body-centered cubic Ta(110) on orthorhombic PbO(100) by r²SCAN+rVV10 => shortest distance across 2.90 Å, interface dipole 1.74 eV
cubic YZn(100) on tetragonal Cu2ZnSnSe4(001) by r²SCAN+rVV10 => shortest distance across 2.71 Å, interface dipole -1.83 eV
Fm-3m Au(110) on Pm-3m RbAu(110) by r²SCAN+rVV10 => shortest distance across 2.73 Å, interface dipole 2.48 eV
rhombohedral GeSb2Te4(0001) on cubic Si(111) by r²SCAN+rVV10 => shortest distance across 2.66 Å